At the DFT-PBEsol level, NiCoAu10 (No. 139) (remark: not the ground state) shows a mean density of states in a window of roughly ±0.4 eV centred on EF of 0.656 states/eV per atom, a spin polarisation near the Fermi level of -49.11 %, a G_VRH of 31.72 GPa, an E_Hill of 89.81 GPa, an elastic constant C11 of 215.4 GPa and an elastic constant C12 of 154.2 GPa.
According to RS-DDH, GeIBr2 (No. 12) (pressure: 8 GPa) has a computed energy band gap of 2.88 eV.
According to DFT-r2SCAN, Bi2OS2 (No. 72) has a cell parameter a of 6.871 Å, a lattice parameter b of 11.29 Å, a length of lattice vector c of 5.733 Å, a ρ of 7.438 g/cm3, an avg. NN distance rNN of 2.459 Å and an average distance d_avg from Bi to the 2 nearest atoms of 2.343 Å.
At the DFT-r2SCAN level, NbO (niobium monoxide) (No. 221) (uniaxial [111] strain of +1%) shows a mean density of states in a window of roughly ±0.2 eV centred on EF of 0.336 states/eV per atom, a strain energy Es of 1.196 meV atom⁻¹ and a uniaxial stress (tension positive) of 3.083 GPa.
According to HSE06+D3, Te4As3PI4 (No. 156) has a Γ-point frequency of the computational cell's topmost phonon branch of 270.7 cm^-1 and an E_mix (ref. TeAsI and TePI, both P3m1) of -2.140 meV atom⁻¹.
At the r2SCAN-L level, Pt5Pd2Ag (No. 38) shows a cell volume per atom of 15.8 Å3/atom.
At the DFT-r2SCAN level, NbLa2KO6 (No. 12) (+1.5% (010) biaxial strain) (remark: without LO-TO splitting) shows a highest optical phonon frequency at Γ of 781 cm^-1.
According to PET-MAD-S 1.6 (machine-learned potential), AgPdRhTi (No. 47) has a formation energy from the elements of -0.40 eV atom⁻¹.
According to DFT (LDA), Zr4AgAl3 (Pmmm) has a mean density of states in a window of roughly ±0.2 eV centred on EF of 0.738 states/eV per atom.
According to BEEF-vdW, MgAu2ZnGa (P3m1) has a cell volume per atom of 19.6 Å3/atom.
At the AM05 level, ScY2Li3S3Te3 (No. 157) shows a harmonic mean of the directional hole effective masses of 0.353 m_e.
At the DFT-PBEsol level, Lu3LaN2Se2F2 (No. 8) (+0.5% (010) biaxial strain) shows a wavenumber of the lowest-lying optical phonon at the Brillouin zone centre (negative if imaginary) of 63.50 cm^-1, an average ε∞ of 6.268 and a long-wavelength index of refraction (isotropic average) of 2.504.